Computed values

Compound  Symmetry  Theory  Remark  Effective mass of electrons [m_e]
monoclinic AgCuMg2Cs2Se4  C2/m, No. 12  HLE16  -  0.43
triclinic SnMg2GeAsP3  P1, No. 1  r2SCAN  doubtful  0.36
rhombohedral Co4P4Se3S  R3, No. 146  HSE06  -  1.76
orthorhombic CuAuAgSbS4  P222, No. 16  PBEsol  doubtful: the gap is so narrow that the bands may be inverted  0.79